Calculated properties

SrTi3O7 (space group Cm, #8); derived from the study of a defect (r2SCAN, against HSE06's band edges), and from the study of self-trapping (r2SCAN, with the carrier's self-interaction removed); hole-to-proton replacement energy -1.86 eV
pyrochlore yttrium dititanate (space group Fd-3m, #227); derived from the study of a defect (r2SCAN, against HSE06's band edges), and from the study of self-trapping (r2SCAN, with the carrier's self-interaction removed); hole-to-proton replacement energy -1.41 eV
monoclinic monocalcium gallate, hydrogen in an interstitial position; derived from the study of a defect (r2SCAN, against HSE06's band edges), and from the study of self-trapping (r2SCAN, with the carrier's self-interaction removed); hole-to-proton replacement energy -1.02 eV
benitoite-type BaSi4O9; derived from the study of a defect (r2SCAN, against HSE06's band edges), and from the study of self-trapping (r2SCAN, with the carrier's self-interaction removed); hole-to-proton replacement energy -0.88 eV
alpha-lanthanum metaborate; derived from the study of a defect (r2SCAN, against HSE06's band edges), and from the study of self-trapping (r2SCAN, with the carrier's self-interaction removed); hole-to-proton replacement energy -1.25 eV
beta-trilithium tantalate; derived from the study of a defect (r2SCAN, against HSE06's band edges), and from the study of self-trapping (r2SCAN, with the carrier's self-interaction removed); hole-to-proton replacement energy -1.29 eV
barium metatantalate (space group Pbam, #55); derived from the study of a defect (r2SCAN, against HSE06's band edges), and from the study of self-trapping (r2SCAN, with the carrier's self-interaction removed); hole-to-proton replacement energy -1.58 eV
HfTiO4 (space group P-1), interstitial H; derived from the study of a defect (r2SCAN, against HSE06's band edges), and from the study of self-trapping (r2SCAN, with the carrier's self-interaction removed); hole-to-proton replacement energy -1.76 eV
LiGaZrSn2Ta2O13 (space group P21); derived from the study of a defect (r2SCAN, against HSE06's band edges), and from the study of self-trapping (r2SCAN, with the carrier's self-interaction removed); hole-to-proton replacement energy -2.37 eV
phenakite-type LiGaGeO4; derived from the study of a defect (r2SCAN, against HSE06's band edges), and from the study of self-trapping (r2SCAN, with the carrier's self-interaction removed); hole-to-proton replacement energy -1.51 eV
tetragonal spinel dizinc titanate; derived from the study of a defect (r2SCAN, against HSE06's band edges), and from the study of self-trapping (r2SCAN, with the carrier's self-interaction removed); hole-to-proton replacement energy -1.15 eV
Ba2Bi2O5 (space group P21/c, #14); derived from the study of a defect (r2SCAN, against HSE06's band edges), and from the study of self-trapping (r2SCAN, with the carrier's self-interaction removed); hole-to-proton replacement energy -1.06 eV
Sc3O4F (space group Cc), interstitial H; derived from the study of a defect (r2SCAN, against HSE06's band edges), and from the study of self-trapping (r2SCAN, with the carrier's self-interaction removed); hole-to-proton replacement energy -1.42 eV